{"formula": "CdIn2PbO6", "sg": "R3", "xc": "DSH", "calculated lowest direct band-gap energy E_dir [eV]": 2.379}